Computed values

PBEsol run on Ti4Pd2SiGe3 [Amm2] finished: K_0 = 157 GPa
PBEsol run on Be2HgZn3Te6 [Cm], Bi substituting for Te (site 6 of 6), 1 in 18 finished: substitutional energy = 1.82 eV
PBEsol run on Cd2OSe [I-42d] finished: enthalpy of formation = -0.75 eV atom⁻¹
HSE06 run on Ni2InGa2 intermetallic [P-3m1], (10-10) slab, 11.0 Å thick layer finished: N(E) within ~0.2 eV of E_F = 0.332 states/eV per atom
PBEsol+DMFT run on RuCo2Cu intermetallic [I-4m2], (100) slab, 5.3 Å thick layer finished: computed electronic band gap = 0.00 eV
PBEsol run on TiNbGe [I4/mmm], W substituting for Nb, 1 in 10 finished: N(E) within ~0.4 eV of E_F = 0.563 states/eV per atom
r2SCAN+D3(BJ) run on La2PbI2 (lanthanum lead iodide) [R-3m] finished: atomic volume = 40.7 Å^3/atom
PBEsol run on KMnF3 (potassium manganese fluoride) [Pnma], Cd-on-Mn substitution, 1 out of 8 (remark: not the ground state) finished: net μ_spin per cell = 35 μ_B, largest single-site spin moment (m_max) = 4.352 μ_B